Computed values

ordered Sr0.2Ca0.8O (R-3m, rhombohedral) was studied in DFT (r2SCAN), where its density equals 3.77 g/cm³, its energy above competing phases equals 18 meV/atom and its cohesive energy equals 5.59 eV/atom.
Within DFT-PBE, MnFeVTe3 (R3m) is found to have a volume of 22.4 Å³/atom.
Within DFT (r2SCAN), SnCuZr (P63mc, hexagonal) is found to have a shear modulus of 67 GPa and a Young's modulus of 167 GPa.
Within PBEsol+DMFT at 600 K with a fixed double counting, paramagnetic, SrV3S6 (C2/m) (double counting: fixed, kelvin: 600) is found to have a paramagnet's gap by DMFT of 0.0 eV, a mass enhancement by DMFT of 2.6, an electronic heat capacity coefficient γ by DMFT, per formula unit of 96.9 mJ/(mol K²), a paramagnet's largest lasting local moment along one axis by DMFT of 1.3 μB and a largest instantaneous local moment along one axis by DMFT of 2.13 μB.
CrCs2Te2 (Ibam, orthorhombic) was studied in DFT-PBE, where its density equals 4.24 g/cm³, its energy above competing phases equals 62 meV/atom, its cohesive energy equals 2.73 eV/atom and its states at Fermi level equals 0.68 per eV per atom.
AuAsF6 (R-3m, rhombohedral) was studied in DFT (r2SCAN), where its formation energy equals -1.80 eV/atom.
Within DFT (r2SCAN), Ba3Cr2O8 (barium chromate(V)) (R-3m, rhombohedral) is found to have a theoretical band gap of 0.17 eV.
Within DFT-PBE, Mg2Tm Laves phase is found to have a density of 4.75 g/cm³, an energy above competing phases of -5 meV/atom and a states at Fermi level of 0.99 per eV per atom.
MnU3Sb5 (P63/mcm, hexagonal) was studied in DFT (r2SCAN), where its largest atomic moment equals 4.09 μB, its magnetisation equals 0.61 T, its size of the spin polarisation at Fermi level equals 63 % and its lead of parallel spins over the best other order equals 55 meV per magnetic atom.
Within hybrid DFT (HSE06), OsNbSb (F-43m, cubic) is found to have a theoretical least direct gap of 2.25 eV.
SrAl2S4 (I-4) was studied in DFT-PBE, where its formation energy equals -1.43 eV/atom.
Cr3Fe3O8 (Pmma, orthorhombic) was studied in r²SCAN+U, where its bipolar splitting equals 1.22 eV.
Fe2ZrSi2 (I4/mmm, tetragonal) was studied in DFT-PBE, where its volume equals 13.8 Å³/atom.
NiTlCl3 (P63/mmc, hexagonal) was studied in r²SCAN+U, where its volume equals 24.2 Å³/atom.
MnSrAsF (P4/nmm, tetragonal) was studied in DFT (r2SCAN), where its largest atomic moment equals 3.93 μB, its magnetisation equals 0.00 T and its lead of parallel spins over the best other order equals -479 meV per magnetic atom.
Within r²SCAN+rVV10, GaBaGe (P-6m2, hexagonal) is found to have a density of 5.68 g/cm³, an energy above competing phases of 8 meV/atom, a cohesive energy of 3.76 eV/atom and a states at Fermi level of 0.41 per eV per atom.
Within the RPA on formation and cohesion (on PBEsol's orbitals), AlNi2Si (P4/mmm, tetragonal) is found to have a formation energy by the RPA of -0.44 eV per atom.
CuYOSe (R-3m, rhombohedral) was studied in an optimally tuned hybrid (PBE-based, with a spin-orbit correction), where its theoretical excess of the least direct gap over the band gap, by the optimally tuned hybrid equals 0.07 eV.
HgBaSe2 (C2/m, monoclinic) was studied in r²SCAN+rVV10, where its density equals 6.27 g/cm³, its energy above competing phases equals 115 meV/atom and its cohesive energy equals 3.34 eV/atom.
YOs2Ir3 (P6/mmm) was studied in DFT (r2SCAN), where its formation energy equals -0.04 eV/atom.
Within DFT-PBE, PbThCl6 (R-3) is found to have a net magnetic moment of 0.00 μB/atom.
Within DFT (r2SCAN), Ni2As (P-62m, hexagonal) is found to have a volume of 12.2 Å³/atom.
ordered K0.2Na0.8Cl (I4/mmm, tetragonal) was studied in hybrid DFT (HSE06), where its theoretical band gap equals 6.41 eV.
AuCdNaO2 (C2/m, monoclinic) was studied in r²SCAN+rVV10, where its volume equals 14.2 Å³/atom.
Os3As2P4 (P2/m) was studied in DFT (r2SCAN), where its volume equals 15.5 Å³/atom.
Au6PdGd (Fm-3m, cubic) was studied in DFT (r2SCAN), where its volume equals 18.5 Å³/atom.
hexagonal molybdenum ditelluride was studied in DFT (r2SCAN), where its shear modulus equals 21 GPa and its Young's modulus equals 50 GPa.
CrPdRbF6 (F-43m, cubic) was studied in r²SCAN+U, where its density equals 4.33 g/cm³ and its energy above competing phases equals 38 meV/atom.
CoCs4SiO6 (Amm2, orthorhombic) was studied in r²SCAN+U, where its net magnetic moment equals 0.00 μB/atom.
AlOsU (Cmcm, orthorhombic) was studied in DFT (r2SCAN), where its shear modulus equals 61 GPa and its Young's modulus equals 161 GPa.
WGdB2 (Pnma, orthorhombic) was studied in DFT (r2SCAN), where its net magnetic moment equals 1.80 μB/atom.
TlAu2VO4 (P-421c) was studied in DFT (r2SCAN), where its formation energy equals -1.30 eV/atom.